{"formula": "triclinic C11H10CdN2O5", "sg": "P-1", "xc": "r²SCAN+rVV10", "mean electron mass [m_e]": 9.60}
{"formula": "rhombohedral Cr6BaS8", "sg": "R-3", "xc": "r²SCAN", "mean Bader charge (Ba) [e]": 1.55, "mean Bader charge (Cr) [e]": 1.20, "mean Bader charge (S) [e]": -1.09}